BaSr2Bi2 (P-3m1)
functional: LMBJ
hole mass (harmonic mean over directions): 0.287 m_e

Mg2Cd8S6TeSe3 (Pm)
functional: DFT (PBEsol)
hole mass (harmonic mean over directions): 0.432 m_e
energy of mixing from MgCd4S3Se2 and MgCd4S3Te2 in the R3m structure: 5.770 meV/atom

GaAl4P2As3 (Imm2)
functional: MS0
hole mass (harmonic mean over directions): 0.299 m_e

Al5AsP3Sb (Cm)
functional: mTASK
hole mass (harmonic mean over directions): 0.351 m_e

BaSrW2O8 (I-4)
functional: DFT (PBEsol)
hole mass (harmonic mean over directions): 2.561 m_e
shear modulus (Hill average): 28.32 GPa
Young's modulus (Hill average): 74.40 GPa
highest zone-centre vibration of the computed cell: 916.9 cm⁻¹
energy of mixing from BaWO4 and SrWO4 in the I41/a structure: 8.141 meV/atom
Poisson's ratio (Hill average): 0.313

Al3InO4 (Amm2)
functional: hybrid DFT (HSE06)
hole mass (harmonic mean over directions): 0.914 m_e

Ba2SnSiS6 (C2)
functional: DFT (PBEsol)
hole mass (harmonic mean over directions): 1.145 m_e
median energy of the optical transitions: 5.825 eV

Ga4TeS3 (Cm)
functional: r2SCAN+D3(BJ)
hole mass (harmonic mean over directions): 0.440 m_e